{"formula": "TaNb2", "sg": "P4/mmm", "xc": "BEEF-vdW", "average DOS within approximately ±0.4 eV of the Fermi level [states/eV per atom]": 1.438}
{"formula": "CuBSe2", "sg": "C2/m", "xc": "DFT (PBEsol)", "average DOS within approximately ±0.4 eV of the Fermi level [states/eV per atom]": 0.230, "Hill-averaged shear modulus GH [GPa]": 19.64, "aggregate Young's modulus Y (VRH) [GPa]": 49.92, "VRH Poisson's ratio": 0.271, "longitudinal sound speed in the polycrystalline material [km/s]": 3.388, "S-wave velocity of the polycrystalline material [km/s]": 1.898}
{"formula": "Pt2GeSi", "sg": "Pmn21", "case": "lattice fixed to that of Ni2GeSi", "xc": "DFT-LDA", "average DOS within approximately ±0.4 eV of the Fermi level [states/eV per atom]": 0.209}
{"formula": "HfTa3Ga4Sb4", "sg": "I4mm", "xc": "DFT (PBEsol)", "average DOS within approximately ±0.4 eV of the Fermi level [states/eV per atom]": 0.515}
{"formula": "Ce2FeCo3P4", "sg": "C222", "xc": "DFT (PBEsol)", "average DOS within approximately ±0.4 eV of the Fermi level [states/eV per atom]": 1.367, "near-EF spin polarization [%]": 3.78, "Hill-averaged shear modulus GH [GPa]": 83.98, "aggregate Young's modulus Y (VRH) [GPa]": 207.5, "largest normal-mode wavenumber at the simulation cell's Brillouin-zone center [cm⁻¹]": 378.1, "maximum spin magnetic moment on a single atom [μB]": 0.651}
{"formula": "AgAuCuSbSe4", "sg": "I-4", "xc": "vdW-DF2", "average DOS within approximately ±0.4 eV of the Fermi level [states/eV per atom]": 0.687, "formation energy referenced to the I-42m phases of Ag2CuSbSe4 and Au2CuSbSe4 [meV atom⁻¹]": -0.796}
{"formula": "Ca2Ru4Ge2AsP", "sg": "Amm2", "xc": "r2SCAN meta-GGA", "average DOS within approximately ±0.4 eV of the Fermi level [states/eV per atom]": 0.437, "largest normal-mode wavenumber at the simulation cell's Brillouin-zone center [cm⁻¹]": 380.4, "formation energy referenced to the I4mm phases of CaRu2GeAs and CaRu2GeP [meV atom⁻¹]": 0.038}
{"formula": "Sb2GaP3", "sg": "R3", "xc": "DFT (PBEsol)", "average DOS within approximately ±0.4 eV of the Fermi level [states/eV per atom]": 0.365}
{"formula": "Sn2GePb9", "sg": "P3m1", "xc": "r2SCAN+rVV10", "average DOS within approximately ±0.4 eV of the Fermi level [states/eV per atom]": 0.311}
{"formula": "BaSr2ZrAl2O9", "sg": "P-3m1", "case": "(0001)-plane biaxial strain: +1%, cell clamped out of plane", "xc": "HSE06 hybrid DFT", "average DOS within approximately ±0.4 eV of the Fermi level [states/eV per atom]": 0.457, "E(ε) − E(0) [meV atom⁻¹]": 2.920, "mean in-plane normal stress in the tension-positive convention [GPa]": 3.647}
{"formula": "WNbGeSi3", "sg": "P4/mmm", "xc": "r2SCAN meta-GGA", "average DOS within approximately ±0.4 eV of the Fermi level [states/eV per atom]": 0.234}
{"formula": "GaSb", "sg": "Pa-3", "xc": "MS-PBEl", "average DOS within approximately ±0.4 eV of the Fermi level [states/eV per atom]": 0.187}